InGeTe (R-3m), sheet, 1 layer
functional: r²SCAN+D3(BJ)
cleavage energy: 0.27 J/m²

MoVPt₂Se₈ (P2), atomically thin sheet, 1 monolayer
functional: r²SCAN+rVV10
remark: doubtful
cleavage energy: 0.36 J/m²

ZrPt₂Se₄Te₂ (Cm), atomically thin sheet, 1 monolayer
functional: rVV10
cleavage energy: 0.47 J/m²

ordered MoSe₀.₅Te₁.₅ (P2/m), atomically thin sheet, 2 layers thick
functional: rVV10
cleavage energy: 0.47 J/m²

ZrSnS₄ (C2/c), atomically thin sheet, 1 monolayer
functional: rev-vdW-DF2
cleavage energy: 0.29 J/m²

MgMn₂O₈ (P3̄m1), atomically thin sheet, 1 monolayer
functional: r²SCAN+rVV10
cleavage energy: 0.34 J/m²

CdSnSCl₂ (Cmcm), atomically thin sheet, 2 layers thick
functional: r²SCAN+rVV10
cleavage energy: 0.42 J/m²

InGaSe₃ (C2/m), atomically thin sheet, 2 layers thick
functional: PET-OMat-S+D3(BJ) (machine-learned potential)
cleavage energy: 0.37 J/m²

InAt₃ (C2/m), atomically thin sheet, 2 layers thick
functional: rVV10
cleavage energy: 0.30 J/m²

ordered In₀.₅Ga₀.₅Se (P3m1), atomically thin sheet, 3 layers thick
functional: r²SCAN+D3(BJ)
cleavage energy: 0.26 J/m²

PtSn₂V₂Se₁₀ (Cm), atomically thin sheet, 2 layers thick
functional: r²SCAN+rVV10
remark: not the ground state
cleavage energy: 0.34 J/m²

Zr₃TaTe₈ (R3̄m), atomically thin sheet, 1 monolayer
functional: r²SCAN+D3(BJ)
cleavage energy: 0.35 J/m²